Simulation summary

compound  system  theory  remark  result
Si adatom on Ni/Si-terminated δ-Ni2Si(011)  ideal cut, lowest-energy termination  RPBE  the same calculation in r2SCAN missed its lab check on pure metals' adatoms; a lower path may exist; may depend on the cell's size; this ideal face wouldn't be stable in equilibrium  Em (∥ [100]) 0.63 eV; barrier height for migration crosswise to [100] 0.52 eV
clean GaN(11-20)  neutral B atom on Ga's site, 1.14 nm² cell  HSE06-D3(BJ)//r2SCAN+rVV10  r2SCAN+rVV10 missed its lab check  surface segregation energy from the fifth atomic layer (negative if favorable) -2.23 eV; segregation energy, atomic layer 5 → atomic layer 2 (negative values favor segregation) -0.41 eV; relative energy of the impurity in the third vs. the fifth atomic layer (negative if the third is more stable) -0.01 eV; energy of the substituent in layer 4 relative to layer 5 (negative if favourable) -0.10 eV